Calculated properties

| crystal | case | functional | remark | result |
|---|---|---|---|---|
| CH₂(ads) on surface-fluorinated α-phase Al₂O₃(0001) with 15.3 bridging F per 100 Å² | intact molecule, surface coverage 0.73 nm^-2 | RPBE-D3//r2SCAN+rVV10 | not checked against measurements; at best metastable, as a reacted form is lower in r2SCAN+rVV10; a bond of the surface opens | energy of adsorption, negative when adsorption is favorable -0.16 eV |
| SbCl3 adsorbed on α-cristobalite SiO2(101) with 4.9 single silanols per nm² | coverage 0.61 per nm², intact | rev-vdW-DF2//r2SCAN+rVV10 | the same calculation in r2SCAN+rVV10 missed its lab check | energy of adsorption, negative when adsorption is favorable -0.60 eV |
| RuCp2 adsorbed on fluorinated monoclinic HfO2(-111), with 18.3 F per nm² | intact molecule, surface coverage 0.76 nm^-2 | ωB97M-V//r2SCAN+rVV10 | not checked against measurements; the surface is metastable, as it has a lower form | energy of adsorption, negative when adsorption is favorable -0.67 eV |
| HNMe2 adsorbed on Si(110), with one H on each top Si atom | intact molecule, surface coverage 0.80 nm^-2 | RPBE-D3//r2SCAN+rVV10 | not checked against measurements | energy of adsorption, negative when adsorption is favorable -0.30 eV |
| Hdmpd adsorbed on Ru(10-15) | Hdmpd: 2,4-dimethyl-1,3-pentadiene | RPBE//rev-vdW-DF2 | the same calculation in rev-vdW-DF2 missed its lab check | Ead (negative = bound) -1.56 eV; ΔE_form (ref. CH₄(g) and H₂(g)) 5.69 eV |